DFT results

[RPBE ΔSCF on r2SCAN+rVV10 geometries] Ru(0001) (clean surface), surface Ru atom (bonded to 9 Ru, and to O of the adsorbate; level with the adsorbate-free surface's top heavy atom; one of 2 alike) beside intact adsorbed acetone, adsorption density 0.99 nm⁻²: core-level Ru 3d5/2 binding energy (from the Fermi level, calibrated to one measured line) = 279.72 eV, core-level Ru 3d5/2 binding-energy shift (relative to the substrate's own line) = -0.28 eV